Calculated properties

AgY2 [P4/mmm], lattice fixed to that of MgY2 by LDA => computed bandgap 0.0 eV
Rb2NaRhF6 [Fm-3m], lattice fixed to that of K2NaRhF6 by HSE06@PBE => computed bandgap 4.4 eV
Al2B3P4Sb [R3m] by HSE06 => computed bandgap 1.1 eV
BaGeAs2O8 [C2/m] by GW (G0W0@HSE06) => computed bandgap 6.5 eV
Ag7Sn [Fm-3m], under biaxial strain of +1.5% in the (111) plane, other dimensions fixed by HSE06 => computed bandgap 0.0 eV
KNaZn2As2 [P-3m1], lattice fixed to that of KNaZn2P2 by HSE06 => computed bandgap 1.5 eV
LiScPb2O6 [R3] by MS0 => computed bandgap 1.4 eV
GeSbSe3 [R-3], +1% strain along the [1-100] axis, no transverse cell relaxation by HSE06+D3(BJ) => computed bandgap 0.4 eV
CSi11 [P-4m2] by HSEsol => computed bandgap 0.4 eV
Mg4Si3GeN8 [P1] by mTASK => computed bandgap 5.6 eV
YTaGe [P4/nmm], lattice fixed to that of YZrGe by r2SCAN => computed bandgap 0.0 eV
Sr2Hf3O8 [C2/m], under an applied pressure of 1.5 GPa by HSE06 => computed bandgap 6.0 eV